Simulation summary

crystal, symmetry, theory, formation energy [eV/atom]
V₂Se₃, C2/c, r2SCAN, -0.98